Computed values

PET-OMat-S (machine-learned potential) run on Al3B5P8 (P3m1) (remark: doubtful: it includes the strain energy of another functional's geometry) finished: ΔE_f = 0.03 eV per atom
PET-OMat-S (machine-learned potential) run on hexagonal K₅AgSe₃ (P6̄2m) finished: V/N = 37.8 Å³ per atom
HSE06@PBE run on MoSeTe, two-dimensional crystal, +0.75% uniaxial strain in its plane, at right angles to a shortest lattice vector (remark: doubtful) finished: conduction band minimum below the vacuum level = 3.88 eV
r2SCAN meta-GGA run on tetragonal ZnSnO₂ (P4mm) finished: electron effective mass m* = 0.53 mₑ
GGA-PBEsol run on Fe2PtNi2 (Cm), -1.5% biaxial strain in the (001) plane finished: distance from nickel to the furthest atom in its first coordination sphere = 2.668 Å, perpendicular strain ε_⊥ along the (001) normal = 1.720 %
GGA-PBEsol run on wurtzite GaP, +3% biaxial strain in the (0001) plane finished: elastic strain energy = 21.30 meV atom⁻¹, mean biaxial stress (tension positive) = 5.191 GPa
r2SCAN meta-GGA run on rhombohedral ScGaAl₂S₆ (R3) finished: electron effective mass m* = 0.53 mₑ
r2SCAN meta-GGA run on tetragonal ZrTiCo₂As₂ (P4̄m2) (remark: doubtful) finished: electron effective mass m* = 1.94 mₑ